At the PBEsol level, NbCoGa2 in P4/mmm shows a net magnetic moment of 0.1 μB per atom.
At the PBEsol+SOC level, AlRuTi in I4mm (+4.5% shear deformation between [110] and [001]) shows a net magnetic moment of 0.2 μB per atom.